Calculated properties

When Mg at the Al position (Mg_Al) in ordered AlSb0.125As0.875 [F-43m, no. 216] (ordered alloy, 16e site, first shell of 3 As and 1 Sb atoms, mean neighbour distance 2.49 Å) is calculated with DD-RSH-CAM (remark: a further charge may be stable; this method missed its lab check), the highest stable charge is 0.00 e and the lowest stable charge is -1 e. When Ir at the Ga position (Ir_Ga) in ordered Ga0.75Al0.25P [P-43m, no. 215] (ordered alloy) is calculated with HSE06 (remark: a charge may not be stable), the highest stable charge is 2 e and the lowest stable charge is -2 e. When Pt on Ga's site in luzonite Ga3AlAs4 [P-43m] (an ordered alloy) is calculated with HSE06, the highest stable charge is 1 e and the lowest stable charge is -2 e. When Pt at an interstitial site (Pt_i) in 1T-HfS2 [P-3m1, no. 164] is calculated with DD-RSH-CAM (remark: a lower state may be missing; a further charge may be stable; a charge may not be stable; this method missed its lab check), the highest stable charge is 4 e. We ran HSE06 on Ar at an interstitial site (Ar_i) in ordered Sc0.125Al0.875N [Cm, no. 8] (ordered alloy) (remark: the carriers may be the host's own; a lower state may be missing; the guest may have taken a host atom's site; a further charge may be stable; this method missed its lab check) and found that its highest stable charge is 3 e. When Re at the Zn position (Re_Zn) in cubic ZnS is calculated with HSE06 (remark: a charge may not be stable), the highest stable charge is 3 e and the lowest stable charge is -1 e. We ran r2SCAN with HSE06 band edges on Cl at the S position (Cl_S) in ordered ZnSe0.25S0.75 [P-43m, no. 215] (ordered alloy) (remark: this method missed its lab check) and found that its highest stable charge is 1 e and its lowest stable charge is -1 e. When interstitial As in GaAlSb2 [P-4m2] (an ordered alloy) is calculated with r2SCAN+rVV10 with HSE06 band edges (remark: a lower state may be missing), the highest stable charge is 1 e and the lowest stable charge is -1 e. When Sr at the Mg position (Sr_Mg) in ordered Mg0.25Zn0.75Se [P-43m, no. 215] (ordered alloy) is calculated with r2SCAN with HSE06 band edges (remark: a charge may not be stable; a further charge may be stable), the highest stable charge is 1 e and the lowest stable charge is 0.00 e. When Ga at the Sb position (Ga_Sb) in stibnite (Sb2S3) (at the 4c position, 5 × S at ⟨d⟩ = 2.70 Å) is calculated with HSE06 (remark: a further charge may be stable; a charge may not be stable), the highest stable charge is 0.00 e. When Ag at an interstitial site (Ag_i) in 2H-MoSe2 is calculated with HSE06 (remark: a lower state may be missing; a further charge may be stable; this method missed its lab check), the highest stable charge is 1 e and the lowest stable charge is 0.00 e. We ran r2SCAN with HSE06 band edges on Mg on Sn's site in Zn2SnO4 [P4122] (remark: a further charge may be stable) and found that its highest stable charge is 0.00 e and its lowest stable charge is -2 e. When Si at the Al position (Si_Al) in ordered AlSb0.75As0.25 [P-43m, no. 215] (ordered alloy) is calculated with HSE06 (remark: this method missed its lab check), the highest stable charge is 1 e and the lowest stable charge is 0.00 e. When Cr at an interstitial site (Cr_i) in ordered AlSb0.5As0.5 [P-4m2, no. 115] (ordered alloy) is calculated with DD-RSH-CAM (remark: a lower state may be missing; a charge may not be stable; a further charge may be stable; this method missed its lab check), the highest stable charge is 2 e. We ran r2SCAN with HSE06 band edges on Gd at the Hf position (Gd_Hf) in zircon-type HfSiO4 (remark: a further charge may be stable; this method missed its lab check) and found that its highest stable charge is 0.00 e and its lowest stable charge is -1 e. When Ba at the Ti position (Ba_Ti) in macedonite (TiPbO3) is calculated with r2SCAN with HSE06 band edges (remark: a further charge may be stable), the highest stable charge is 0.00 e and the lowest stable charge is -2 e.